Simulation summary

[DD-RSH-CAM] t-HfO2, Au_i (remark: the guest may have taken a host atom's site; this charge state isn't settled): shortest Au–O bond length, q = -2 = 2.45 Å
[HSE] ZrO2 (Pca2_1, #29), Au_i (remark: this charge state isn't settled): shortest Au–O bond length, q = -4 = 2.41 Å, shortest Au–O bond length, q = -5 = 2.45 Å